First-principles data

Q: What does DFT-r2SCAN give for CaBiO$_{2}$F (P2$_{1}$/m, monoclinic)?
A: The G is 22.5 GPa, the E is 58.8 GPa, the Poisson's ratio (μ) is 0.31, the density ρ is 5.92 g/cm³, the bulk modulus is 40.9 GPa and the universal elastic anisotropy (A$_{U}$) is 3.7.

Task: estimate the r2SCAN+U result for ZnMnIn$_{2}$F$_{6}$ (Fm$\bar{3}$m, cubic).
Answer: shortest Zn–F bond length 2.05 Å, shortest Mn–F bond length 2.13 Å and shortest In–F bond length 2.95 Å

Task: estimate the DFT-r2SCAN result for NaCuCd$_{2}$F$_{8}$ (Cmmm, orthorhombic).
Answer: electron DOS effective mass 7.6 m_e, conduction band effective density of states N$_{c}$ at 300 K 5.3e+20 per cm³, energy separation to the next conduction band of the same spin 0.28 eV, hole eff. mass 15 m_e, density of states effective mass of holes 12 m_e and effective DOS N$_{v}$ (T = 300 K) 1.1e+21 per cm³

Q: What does DFT-r2SCAN give for Li6AsS5At (P1)?
A: The mean atoms-in-molecules (AIM) basin volume for Li is 3.9 Å^3, the mean atoms-in-molecules (AIM) basin volume for As is 13.9 Å^3, the mean atoms-in-molecules (AIM) basin volume for S is 35.7 Å^3 and the mean atoms-in-molecules (AIM) basin volume for At is 58.2 Å^3.

Q: What does DFT-r2SCAN give for SrCaGe$_{4}$ (Immm, orthorhombic)?
A: The wavelength at the reflectance minimum is 590 nm and the reflectivity at the dip is 38 %.

Task: estimate the r2SCAN+rVV10 result for Sr$_{2}$SnBi$_{4}$ (P$\bar{4}$m2, tetragonal).
Answer: plasma energy 4.33 eV, Fermi velocity v$_{F}$ (rms) 8.36 ×10⁵ m/s, bulk resistivity × electron mean free path 30.6 ×10⁻¹⁶ Ω m², smallest principal plasma frequency 0.91 eV, maximum plasma energy ħω_p 5.26 eV and product of bulk resistivity and mean free path (ρ$_{0λ}$) along the optimal axis 22.0 ×10⁻¹⁶ Ω m²

Q: What does r2SCAN+rVV10 give for Cu$_{2}$As$_{4}$S$_{3}$Cl$_{2}$ (P2$_{1}$/m, monoclinic)?
A: The enthalpy of formation is -0.36 eV/atom.

Task: estimate the DFT-r2SCAN result for SrRuAsF (P4/nmm, tetragonal).
Answer: Sr 4d partial density of states at the Fermi level per eV per Sr atom 0.057, Ru 4d partial density of states at the Fermi level per eV per Ru atom 0.59, As 4s partial density of states at the Fermi level per eV per As atom 0.002, As 4p partial density of states at the Fermi level per eV per As atom 0.11 and F 2p partial density of states at the Fermi level per eV per F atom 0.002

Task: estimate the DFT-r2SCAN result for La3RhAu (Cmcm).
Answer: L* (CIELAB colour) 77, CIELAB a* (+ red, − green) 4, b* value 12 and CIELAB chroma C* 13

Task: estimate the DFT-r2SCAN result for Rh$_{2}$CrGa (Fm$\bar{3}$m, cubic).
Answer: largest spin magnetic moment in an atom-centered sphere 2.93 μB

Q: What does DFT-r2SCAN give for U$_{2}$PN$_{2}$ (P$\bar{3}$m1, trigonal)?
A: The 6d-projected electron count per U site in the occupied bands is 2.1, the normalized first moment of the occupied U 6d projected density of states about E$_{F}$ is -3.91 eV, the 5f-projected electron count per U site in the occupied bands is 2.7, the normalized first moment of the occupied U 5f projected density of states about E$_{F}$ is -1.37 eV, the 3p-projected electron count per P site in the occupied bands is 3.4 and the normalized first moment of the occupied P 3p projected density of states about E$_{F}$ is -2.43 eV.

Q: What does r2SCAN+rVV10 shifted to the HSE06 gap give for C14H11Cl2N (P21)?
A: The long-wavelength limit of the optical refractive index n$_{∞}$ is 1.93, the electronic part of the relative permittivity (ε$_{el}$) is 3.74, the 589 nm refractive index is 2.08, the birefringence Δn at long wavelengths is 0.069, the birefringence Δn at 589 nm is 0.174 and the Abbe coefficient is 6.3.